{"formula": "Sc₅InN₆", "sg": "C2/m", "xc": "r2SCAN", "hole mass (harmonic mean over directions) [m_e]": 0.391}
{"formula": "SnHfGe₂O₈", "sg": "P2", "xc": "PBEsol", "remark": "doubtful", "hole mass (harmonic mean over directions) [m_e]": 1.962}
{"formula": "corundum-type diindium trioxide", "xc": "PBE", "remark": "doubtful", "hole mass (harmonic mean over directions) [m_e]": 1.666}
{"formula": "B₃P₂N", "sg": "Cmc2₁", "xc": "r²SCAN+D4", "hole mass (harmonic mean over directions) [m_e]": 0.517, "highest zone-centre vibration of the computed cell [cm⁻¹]": 947.0, "energy of mixing from BN and BP in the P63mc structure [meV/atom]": 302.5}